compound; symmetry; method; result
orthorhombic Zn₅Au₄Ca₂; Fmmm; r²SCAN; "quadrupole coupling size (Au) 193 MHz; highest NQR line (Au) 96.9 MHz"
orthorhombic ReHgNaO₄; Cmcm; r2SCAN+rVV10; "quadrupole coupling size (Hg) 30.8 MHz; highest NQR line (Hg) 15.4 MHz"
monoclinic AuMg₃Ba; P2₁/m; r²SCAN; "quadrupole coupling size (Au) 285 MHz; highest NQR line (Au) 162 MHz"
tetragonal Pt₂RuNb; P4/mmm; r²SCAN; "quadrupole coupling size (Ru) 28.6 MHz; highest NQR line (Ru) 8.59 MHz; field gradient Vzz (Pt) 5.49 ×10²¹ V/m²; field gradient's asymmetry (Pt) 0.31"